Calculated properties

Q: What does r2SCAN+rVV10 give for Hf6CoN4 in Cmcm?
A: The volumetric mass density is 13.53 g cm⁻³, the energy relative to competing phases is 0 meV per atom, the atomisation energy per atom is 7.42 eV atom⁻¹ and the electronic DOS g(EF) is 0.32 per eV per atom.